{"formula": "Hg0.3125Zn0.6875Se0.6875Te0.3125/Hg0.1875Zn0.75Cd0.0625Te heterojunction on CdSe0.875Te0.125(001)", "xc": "HSE06 + spin-orbit coupling", "band offset CBM(Hg0.1875Zn0.75Cd0.0625Te) − CBM(Hg0.3125Zn0.6875Se0.6875Te0.3125) [eV]": 0.726, "band offset VBM(Hg0.3125Zn0.6875Se0.6875Te0.3125) − VBM(Hg0.1875Zn0.75Cd0.0625Te) [eV]": -0.210, "calculated energy gap of Hg0.3125Zn0.6875Se0.6875Te0.3125 [eV]": 0.857, "calculated energy gap of Hg0.1875Zn0.75Cd0.0625Te [eV]": 1.373}